## 4H-carborundum, Y substituting for Si, quasi-cubic Si site, spin moment 0 μB in charge state +1 and 1 μB in charge state 0
DD-r2SCAN results
remark: the spin is unsure; may be a broken-symmetry spin state
transition level above valence band (+1/0): 0.41 eV
transition level below conduction band (+1/0): 3.09 eV

## tetragonal hafnium(IV) oxide, Mg substituting for Hf
r2SCAN with HSE06 band edges results
remark: the host's gap may be too narrow; the carriers probably lie mostly on the host's atoms
transition level above valence band (+2/0): 1.41 eV
transition level below conduction band (+2/0): 4.95 eV